Simulation summary

At the hybrid DFT (HSE06) level, the S_O-Fe_Ga complex in β-Ga2O3 (space group C2/m) (charge 0, spin 5/2, on the O site with 3 Ga at a mean 1.91 Å and the Ga site with 6 O at a mean 2.00 Å, about C1 symmetry, nucleus: Fe with 5 O at 1.94 to 2.15 Å and 1 S at 2.31 Å, part of the defect and with the most spin) (remark: transition-metal guests' couplings missed their lab check; the orbital term is left out, and may be large) shows a ⁵⁷Fe hyperfine principal value of smallest magnitude of -19.6 MHz, a principal value of A(⁵⁷Fe) with the middle absolute value of -19.7 MHz, a largest-magnitude principal value of the ⁵⁷Fe hyperfine tensor of -20.8 MHz and a core-polarization contribution to the ⁵⁷Fe isotropic hyperfine coupling constant of -29.4 MHz.